DFT results

crystal; space group; case; measured; theory; remark; surface energy σ [J m-2]
beta-strontium cyanamide; R-3m; (11-20)-oriented surface, 7.9 Å film; -; DFT-HSE06; -; 0.58
NaRb2P; P6_3/mmc; (10-10)-oriented surface, 18.2 Å film; -; PET-OMAD-S (machine-learned potential); -; 0.40
AlInPd4La2; P-3m1; (10-10)-oriented surface, 7.8 Å film; -; WC; doubtful: it includes the strain energy of another functional's geometry; 1.51
In3Zr5; Fmmm; (110)-oriented surface, 12.7 Å film; -; PET-OMAD-S (machine-learned potential); -; 1.43
HgBeS2; R3m; (11-20)-oriented surface, 3.7 Å film; -; MS-PBEl; doubtful: it includes the strain energy of another functional's geometry; -0.01
Au3Pd4; Immm; (110)-oriented surface, 11.4 Å film; -; r2SCAN+D3(BJ)-ATM; doubtful: it includes the strain energy of another functional's geometry; 1.54
Fe3Pt4Ni2; C2/m; (100) surface, 7.8 Å film; -; HSE12s; doubtful: it includes the strain energy of another functional's geometry; 1.72
Sc3Ir2Cu; P4/mmm; (110) surface, 4.4 Å film; -; PET-OMAD-S (machine-learned potential); -; 1.48
CoMnCrSi; F-43m; (110)-oriented surface, 5.9 Å film; -; DFT-PBEsol; doubtful; 2.72
Hf2C; Fd-3m; (001) surface, 13.8 Å film; -; DFT-PBEsol; -; 2.12
Zn5SSe3Te; R3m; (11-20)-oriented surface, 6.0 Å film; -; PBEsol+D3(BJ); doubtful: it includes the strain energy of another functional's geometry; 0.70
Cu2Au5; C2/c; (100)-oriented surface, 12.6 Å film; -; EAM (force field); -; 1.66
ZnPdRhY; F-43m; (110)-oriented surface, 9.1 Å film; -; optB86b-vdW; doubtful: it includes the strain energy of another functional's geometry; 1.33
CrCdTlCl6; P312; (11-20)-oriented surface, 9.7 Å film; -; DFT-r2SCAN; -; 0.27
LaZrCu; Cmcm; (001) surface, 4.9 Å film; -; DFT-HSE06; doubtful: it includes the strain energy of another functional's geometry; 1.12
TlAgI2; I4/mcm; (100)-oriented surface, 8.2 Å film; -; PET-MAD-S 1.6 (machine-learned potential); -; 0.14
RhTa; Pmma; (001)-oriented surface, 4.8 Å film; -; MACE-MPA-0 (machine-learned potential); -; 1.90
Ni2MoSi2; P4/mbm; (100)-oriented surface, 10.1 Å film; -; MACE-MPA-0 (machine-learned potential); -; 2.26
rutile VO2; P42/mnm; (110) surface, 6.4 Å film; -; DFT-PBEsol; -; 0.36
WPd3Cu2; P4/mmm; (110) surface, 3.9 Å film; -; r2SCAN+SOC; doubtful: it includes the strain energy of another functional's geometry; 2.00
AlCu5Ni2Pt2; C2; (100)-oriented surface, 8.4 Å film; -; HISS; doubtful: it includes the strain energy of another functional's geometry; 1.58
Pd6MnMg; I4mm; (100)-oriented surface, 3.9 Å film; -; PET-OMat-S (machine-learned potential); -; 1.47
Zn2Hf3; P4/mmm; (101)-oriented surface, 9.5 Å film; -; DFT-HSE06; doubtful: it includes the strain energy of another functional's geometry; 1.96
Ag6YMg5; P2/m; (001)-oriented surface, 14.2 Å film; -; r2SCAN+D3(BJ)+SOC; -; 1.18
BaZn; Pm-3m; (110) surface, 16.9 Å film; -; vdW-DF3-opt1; doubtful: it includes the strain energy of another functional's geometry; 0.58
PdSrP; P-6m2; (11-20)-oriented surface, 10.2 Å film; -; SevenNet-0 (machine-learned potential); -; 0.74
PbLa; I4_1/amd; (001)-oriented surface, 22.1 Å film; -; HSE12; doubtful: it includes the strain energy of another functional's geometry; 0.49
Ga5Ti2; P4/mbm; (100)-oriented surface, 13.6 Å film; -; DFT-PBEsol; -; 1.74
CdHgZn3Te5; Cm; (010) surface, 6.6 Å film; -; DFT-r2SCAN; -; 0.28
VScO3; R-3; (10-11)-oriented surface, 8.5 Å film; -; DFT-r2SCAN; -; 1.88
hcp Co; P63/mmc; (0001) surface, 17.9 Å film; Co (β (HCP), P63/mmc): mean surface energy = 2.1 J/m²; DFT-HSE06; doubtful: it includes the strain energy of another functional's geometry; 0.54
IrRu4; R-3m; (10-11)-oriented surface, 4.6 Å film; -; r2SCAN+SOC; doubtful: it includes the strain energy of another functional's geometry; 2.98